Computed values

fourth transition state in the aqueous cleavage of the B-N bond of B(NH2)2-NHB(NH2)2 (a cluster model of boron nitride) by acid hydrolysis with H3O⁺, 3 further explicit waters, etchant at 1 mol/L, associative path; at this point: H transfer | ωB97M-V/SMD//B3LYP-D4 | Wiberg index of the scissile B–N bond to the leaving group 0.75 | charge of the central B in Knizia's intrinsic atomic orbital scheme 0.83 e | intrinsic atomic orbital (IAO) charge of the departing nitrogen -0.78 e